O vacancy next to 2 substitutional N on 2 neighboring O sites, near the interface of amorphous HfO$_{2}$ on amorphous In$_{2}$O$_{3}$, 2.0 Å into the a-HfO$_{2}$ from interface 1 by TASK (remark: one site in one model; the same calculation in HSE06 missed its lab check) → (+2/0) charge transition level above the VBM of amorphous In$_{2}$O$_{3}$ 1.44 eV